Task: estimate the r²SCAN result for La2FeCoSi2 in P-4m2 (-1.5% biaxial strain in the (100) plane).
Answer: calculated VBM–CBM gap 0.00 eV